Calculated properties

r2SCAN gives HfO2 (P2_1/c, No. 14) (baddeleyite phase, a < b < c, β = 100°, uniaxial compression along [100], all other stress components relaxed) a shortest Hf–O bond length at peak stress among bonds present in the unstrained crystal of 2 Å, a length of the longest original Hf–O bond at the stress maximum of 2.26 Å, a minimum O–O distance at maximum stress among atoms that are neighbors in the unstrained crystal of 2.4 Å and a d_max(O–O) at peak stress over the neighbour pairs of the undeformed lattice of 2.57 Å.
r²SCAN+rVV10 predicts that a surface Al atom (bonded to F and 4 O, and to S of the adsorbate; 1.7 Å below the adsorbate-free surface's top heavy atom) beside intact adsorbed EtSH on amorphous Al2O3 with a surface fluorine density of 7.2 nm⁻² (surface coverage 0.90 nm⁻²) (remark: one small patch, and a learned potential made the glass; the surface is metastable, as it has a lower form; a bond of the surface opens) has a bond length d(Al-F) of 1.82 Å, a shortest Al–O bond length of 1.84 Å, a maximum bond distance r_max(Al–O) of 2.12 Å and an Al–S(ads) bond length of 2.44 Å.
scalar-relativistic ωB97M-V gives an isolated neutral Mg–Si atom pair (state: lowest found, energy reference: free atoms) (remark: not checked against measurements) a pair interaction energy at an interatomic distance of 0.1 Å of 12416.8 eV, a pair interaction energy at an interatomic distance of 0.125 Å of 8719.6 eV, a pair interaction energy at an interatomic distance of 0.15 Å of 6436.7 eV, a pair interaction energy at an interatomic distance of 0.2 Å of 3808.2 eV, a pair interaction energy at an interatomic distance of 0.25 Å of 2400.6 eV and a pair interaction energy at an interatomic distance of 0.3 Å of 1593.7 eV.
r²SCAN+rVV10 predicts that a bilayer of α-In2Se3 (fourfold side up) on α-In2Se3 (fourfold side down) midway between AbBcA BaCcB and AbBcA CbAaC stacking (under a vertical pressure of 1 GPa, sites lettered from the bottom, anions in capitals) (remark: not checked against measurements; a layer's own planes slip at some shifts, so it may keep its form only by symmetry) has an energy (enthalpy) relative to AbBcA BaCcB stacking of 33.82 meV per unit cell and a vertical distance between the nearest atomic planes of adjacent layers of 3.026 Å.
rev-vdW-DF2//r²SCAN+rVV10 predicts that the reaction SiMe2(nBu)(NMe2) → SiMe2(nBu)* + NMe2* (SiMe2(nBu)(NMe2) = butyl(dimethylamino)dimethylsilane) on bare Ru(0001) (1.01 nm² cell) (remark: not checked against measurements) has an annealed-surface reaction energy, separated reactants to adsorbed products of -1.93 eV.
ωB97M-V/SMD//B3LYP-D4 gives aqueous H2O2 oxidation of the Si-C bond in a Si(OSiH3)3-CH3 cluster representing low-k SiCOH (3 extra explicit H2O, [etchant] = 1 M, multistep oxidation pathway) (remark: this method missed its lab check; the change with temperature is unreliable; probably too high, as this functional overestimates saddles with a long O-O bond) a Gibbs free energy barrier at 80 °C (largest rise from the reactants or any preceding minimum) of 189.1 kJ/mol and a log₁₀(k_TST/s⁻¹) per bond (80 °C, [etchant] = 1 M) of -15.1.
HSE06 predicts that Si on Se's site in zinc-blende ZnSe (F-43m) (remark: the host's gap may be too narrow) has a trap level Et − Ev (4+/2+) of 0.34 eV, a trap depth Ec − Et (4+/2+) of 2.08 eV, a trap level Et − Ev (2+/0) of 0.55 eV, a trap depth Ec − Et (2+/0) of 1.87 eV, a trap level Et − Ev (0/-) of 1.30 eV and a trap depth Ec − Et (0/-) of 1.12 eV.
transition-state theory on optB88-vdW//r²SCAN+rVV10 gives the reaction [C2H5O]* + Ru(tmm)(CO)3 → [C2H5O]Ru(tmm)(CO)2* + CO (Ru(tmm)(CO)3 = tricarbonyl(trimethylenemethane)ruthenium) at a full inhibitor layer of ethanol (bound by EtOH → C2H5O* + ½ H2; 4.2 per nm²), less one molecule per cell, on bare Pt(111) slab (10 Pa gas pressure, 1.67 nm² cell) (remark: not checked against measurements; with estimated vibrations) a common logarithm of the net per-site reaction rate in s⁻¹ at 150 °C, competition from other reactions ignored of -13.7, a common logarithm of the net per-site reaction rate in s⁻¹ at 250 °C, competition from other reactions ignored of -11.4 and a common logarithm of the net per-site reaction rate in s⁻¹ at 350 °C, competition from other reactions ignored of -9.9.
HSE06 on r²SCAN geometries gives an O atom (neighbours Ga at 1.82 Å (which has 4 O), In at 2.11 Å (5 O), In at 2.12 Å (4 O); 2.46 Å from the defect) at an O vacancy holding one H (charge 0; as H on metal; the missing O was bonded to 1 In, 1 Ga and 1 Zn; nearest metals Zn at 1.7 Å, In at 2.1 Å, Ga at 2.5 Å, Zn at 3.2 Å and Zn at 3.5 Å) in amorphous InGaZnO4 quenched at 270 K/ps (remark: a learned potential made the glass; this form is never the stable one in HSE06) a s-projected atomic spin population (PAW sphere) of 0.005 electrons and a p component of the local spin magnetization in the PAW sphere of 0.053 electrons.
optB88-vdW//rev-vdW-DF2 predicts that cyclo[CH2CH2CH2CH2CHCH] adsorbed on Si/Ti-terminated C54-TiSi2(131) (axes a < b < c) (remark: the same calculation in rev-vdW-DF2 missed its lab check) has a binding energy to the surface (negative if bound) of -1.18 eV and a formation energy with CH4(g) and H2(g) as reference states of 4.03 eV.
HSE06 on r²SCAN geometries gives a Zn atom (bonded to 4 O; 3.50 Å from the defect) at an O vacancy (charge 0; the missing O was bonded to 3 In; nearest metals In at 1.8 Å, In at 1.9 Å, In at 2.7 Å, Zn at 3.0 Å and Zn at 3.3 Å) in amorphous In-Zn oxide (In:Zn = 1:1) (remark: such values missed their lab check; a learned potential made the glass) an electric quadrupole interaction constant C_Q(⁶⁷Zn) of 28.7 MHz.
transition-state theory on r²SCAN+rVV10 gives the reaction Al (adatom) + Ge (top layer) → Al (top layer) + Ge (adatom) (an adatom's exchange into the top layer) on clean Ge(001)-(2×1) surface (periodic surface cell, 2.56 nm²) (remark: not checked against measurements) a log₁₀ of the first-order rate constant for barrier crossing at 300 °C, in s⁻¹ of 7.7, a log₁₀ of the first-order rate constant for barrier crossing at 400 °C, in s⁻¹ of 8.5 and a log₁₀ of the first-order rate constant for barrier crossing at 500 °C, in s⁻¹ of 9.1.
optB88-vdW//rev-vdW-DF2 gives the decomposition of surface-bound CH3C(C)CH3 to surface-bound CH3C(C)CH2 and hydrogen adatom on Ni(111) (remark: the same calculation in rev-vdW-DF2 missed its lab check) an Ea from the adsorbed reactant of 0.91 eV.
harmonic transition-state theory on r²SCAN+rVV10//rev-vdW-DF2 predicts that the CHCNH* fragmentation step giving CNH* + CH* on an Rh(111) slab (remark: the same calculation in rev-vdW-DF2 missed its lab check on barriers; the slab's lower magnetic state isn't used) has a log10 of the forward rate coefficient in s⁻¹ at 200 °C of 6.2, a log10 of the forward rate coefficient in s⁻¹ at 300 °C of 7.4, a log10 of the forward rate coefficient in s⁻¹ at 400 °C of 8.3 and a log₁₀(k_−1/s⁻¹), reverse step, per site with θ = 1 for each reacting adsorbate, T = 300 °C of 0.7.
r2SCAN predicts that Fe on Si's site in diamond cubic Si (Fd-3m) (net spin 3 μB at charge +1 and 4 μB at charge 0) (remark: the spin is unsure) has a ΔQ (+1/0) of 1.04 amu^½ Å and a largest single-atom relaxation between charge states +1 and 0 of 0.06 Å.
B2GP-PLYP-D3(BJ)//ωB97X-D3(BJ) predicts that the gas-phase dissociative electron attachment e⁻ + SiCpCl2 → SiCpCl + Cl⁻ (remark: not checked against measurements) has a thermochemical threshold at 0 K of -0.98 eV.
r²SCAN+rVV10 gives wurtzite AlN with carbon and oxygen impurities occupying 2.08% and 2.08% of the anion sublattice, respectively (unstrained Al48CN46O supercell) a mean Z*⊥(Al), perpendicular to c of 2.53 e, an average Born effective charge of Al, ∥ c of 2.68 e, a mean Z*⊥(N), perpendicular to c of -2.53 e, an average Born effective charge of N, ∥ c of -2.69 e, a mean Z*⊥(C), perpendicular to c of -2.52 e and an average Born effective charge of C, ∥ c of -2.91 e.
optB88-vdW//r²SCAN+rVV10 predicts that the reaction N-H* + HfI4 → N-HfI3* + HI at a full inhibitor layer of butanal (bound by butanal → C4H8O*; 0.9 per nm²) on a-Si3N4 with an areal density of 4.3 per nm² for NH2 and 4.3 per nm² for NH (simulation cell cross-section 1.16 nm²) (remark: not checked against measurements; its edge-sharing tetrahedra may be unusually reactive; one patch of a glass that a learned potential made; the slab has a lower form) has a transition-state energy relative to the separated reactants of -1.23 eV, an activation barrier from the adsorbed state of 0.49 eV and a shift of the transition-state energy by the inhibitor, inhibited less uninhibited surface, each at its best site of 0.09 eV.
transition-state theory on r²SCAN+rVV10 predicts that the reaction Ru(tmm)(CO)3 → Ru(tmm)(CO)2* + CO* (Ru(tmm)(CO)3 = tricarbonyl(trimethylenemethane)ruthenium) at a full inhibitor layer of acetic acid (bound by AcOH → C2H3O2* + ½ H2; 5.6 per nm²) on clean TiN(100) surface (10 Pa gas pressure, 1.78 nm² cell) (remark: not checked against measurements; from a constrained structure, not a true saddle; its electronic state is in doubt; the final products' energy is unknown; with estimated vibrations) has a common logarithm of the net per-site reaction rate in s⁻¹ at 150 °C, competition from other reactions ignored of -36.2, a common logarithm of the net per-site reaction rate in s⁻¹ at 250 °C, competition from other reactions ignored of -29.7 and a common logarithm of the net per-site reaction rate in s⁻¹ at 350 °C, competition from other reactions ignored of -25.3.
r2SCAN gives Cl substituting for Si at the metastable form of the coincidence interface of C54 TiSi2(001) with N-terminated wurtzite AlN(000-1) (solute coverage of one atom per 0.79 nm², surface unit cells matched 4:9, relative rotation 0.1°, 2.5% and 1.9% strain on AlN, a < b < c setting) (remark: not checked against measurements; an idealized interface, with no sites tried inside the AlN; the clean interface may be only metastable; the conductor would break within itself first) a free-surface segregation energy from a substitutional site in bulk TiSi2 (negative if bound), solute on the TiSi2 fracture surface of -3.80 eV.
B3LYP-D4/C-PCM predicts that the aqueous cleavage of the Ge-H bond of Ge(SiH3)3-H (a cluster model of SiGe) by F⁻ (3 further explicit waters, etchant at 1 mol/L, direct path with no adduct) (remark: this method missed its lab check; a lower path may exist; ωB97M-V's barriers for Ge and SiGe are far above those from measured etch rates) has a free-energy increase ΔG at 25 °C between the two states identified by ωB97M-V as setting the barrier of 188.5 kJ/mol.
r²SCAN+rVV10 gives the reaction Ru(tmm)(CO)3 → Ru(tmm)(CO)2* + CO (Ru(tmm)(CO)3 = tricarbonyl(trimethylenemethane)ruthenium) on amorphous SiO2 with 4.1 OH per nm² (1.45 nm² cell) (remark: one patch of a glass that a learned potential made; the slab has a lower form) a Ru–O bond length of the newly formed bond in the product of 2.35 Å.
one-shot HSE06 on r²SCAN+rVV10 orbitals and geometries gives a Pca2_1 ZrO2 (110) slab in vacuum (8 cation layers) (polar axis along c, under +3% biaxial strain, clean surfaces) (remark: not checked against measurements) an E_surf (mean of both faces, relative to the equally strained crystal) of 1.4 J/m2, a relative energy (unstrained monoclinic P21/c bulk taken as zero) of 566.9 meV per cation and an excess energy of the equally strained parent bulk over the zero-strain bulk monoclinic polymorph (P21/c) of 138.1 meV per cation.
rev-vdW-DF2 predicts that one fluorine atom replacing titanium at a lattice site 1.3 Å below the terminating aluminum layer of the gamma-phase TiAl (110) surface (fluorine sits off-site in the relaxed structure, indices in the four-atom cell basis) (remark: this method missed its lab check on pure metals; metastable, as a structure with a displaced host atom lies lower) has an energy to replace one titanium atom with fluorine, referred to gaseous HF less half a molecule of H2 and to solid titanium of 0.12 eV and a segregation energy relative to the equivalent site 4.2 Å below the surface (negative if this site is favored) of -1.36 eV.
r2SCAN predicts that an In atom (neighbours O at 2.11, 2.15, 2.17, 2.20, 2.32 and 2.32 Å; nearest metal Zn at 3.11 Å) in amorphous mixed oxide of indium, gallium and zinc in the atomic proportions 1:1:2 (pristine structure from quench run 4) (remark: not checked against measurements; a learned potential made the glass) has an initial-state ΔBE(In 1s) vs. the In mean in the defect-free film of 0.03 eV.
r²SCAN+rVV10 predicts that the reaction MoF6 → MoF5* + F* (dissociative adsorption) on unpassivated Ir(111) surface (periodic surface cell, 1.02 nm²) has a ΔE_ZPE of adsorption, prior to reaction of -0.02 eV.
harmonic transition-state theory on rev-vdW-DF2 gives the reaction Mo(C6H6)(CO)* → Mo(CO)* + C6H6* on Mo(110) (remark: this method missed its lab check on barriers; close to its periodic image, so may depend on the cell's size) a log10 of the forward rate coefficient in s⁻¹ at 200 °C of 5.1, a log10 of the forward rate coefficient in s⁻¹ at 300 °C of 6.5, a log10 of the forward rate coefficient in s⁻¹ at 400 °C of 7.5 and a log₁₀(k_−1/s⁻¹), reverse step, per site with θ = 1 for each reacting adsorbate, T = 300 °C of 10.0.
scalar-relativistic r²SCAN gives an isolated neutral Si–Zr atom pair (b = 0 trajectory on the lowest electronic state found, as a function of relative translational energy) (remark: not checked against measurements; r2SCAN's free Zr atom has a configuration that isn't the lowest in CCSD(T)) a distance of closest approach at 1 eV of 1.783 Å, a distance of closest approach at 3 eV of 1.699 Å, a distance of closest approach at 10 eV of 1.522 Å, a distance of closest approach at 30 eV of 1.293 Å and a distance of closest approach at 100 eV of 1.022 Å.
B2GP-PLYP-D3(BJ)//ωB97X-D3(BJ) predicts that the reaction SbI(g) → Sb(g) + I(g) (remark: not checked against measurements) has a 0 K bond dissociation energy of 2.09 eV.
r2SCAN gives C_O in the Ru(0001)/a-SiO2/Ru(0001) stack with 1.1 excess O per nm² (at interface 1, 1.1 Å away from the last atomic plane of the electrode, bonded to 1×Ru and 1×Si, 10.5×10¹³ cm⁻²) (remark: one site in one model; the defect moves or rebonds away from this site; not checked against measurements) an E_form at the electrode EF vs. graphite and molecular O2 of 3.43 eV.
scalar-relativistic r²SCAN gives an isolated neutral S–Hf atom pair (lowest unrestricted SCF solution located) a ⟨S^2⟩ at 0.25 Å separation of 0.00, a ⟨S^2⟩ at 0.3 Å separation of 0.00, a ⟨S^2⟩ at 0.35 Å separation of 0.00, a ⟨S^2⟩ at 0.4 Å separation of 0.00, a ⟨S^2⟩ at 0.45 Å separation of 2.00 and a ⟨S^2⟩ at 0.5 Å separation of 0.00.
transition-state theory on optB88-vdW//r²SCAN+rVV10 gives the reaction MoOCl4 → MoOCl3* + Cl* at a full inhibitor layer of (dimethylamino)trimethylsilane (bound by SiMe3(NMe2) → SiC5H14N* + ½ H2; 2.0 per nm²) on bare W(110) slab (10 Pa gas pressure, 1.48 nm² cell) (remark: not checked against measurements; other bonds change too; the inhibitors move aside, over an unknown barrier; with estimated vibrations) a log10 of the backward rate constant (s⁻¹) at 400 °C of 8.3.